| Compound | Symmetry | Case | Theory | Result | experiment |
|---|---|---|---|---|---|
| BaMgAg2Au3 | C2, no. 5 | - | r2SCAN+SOC | D(E) averaged from about 0.2 eV below to about 0.2 eV above EF 0.323 states/eV per atom | - |
| Zn3TlFeO6 | R3m, no. 160 | - | DFT (PBEsol) | E_form -1.23 eV per atom | - |
| CoPt2Ni3Si6 | P4mm, no. 99 | +1% uniaxial strain parallel to [110] | SG4 | reflectivity at 589 nm 50.17 %; n(589 nm) 3.489; k (589 nm) 2.803; n(193 nm) 1.897; k (193 nm) 2.526 | - |
| fluorite-type iron disilicide | - | - | PBEsol+DMFT | calculated band gap 0.00 eV | FeSi2 (β, Cmce): band gap 0.85 eV (direct) |